We ran r²SCAN on Al_Ga with an additional F near the a-SiO2/a-InGaZnO4 interface, model 2 (6.4 Å into the a-InGaZnO4 from interface 1) (remark: one site in one model; the glass itself may hold the carrier; the passivant doesn't stay bonded at the defect; includes a wider rearrangement of the stack; its depth differs with its charge; the same calculation in HSE06 missed its lab check) and found that its transition level above valence band of amorphous InGaZnO4 (+1/-1) is 0.35 eV.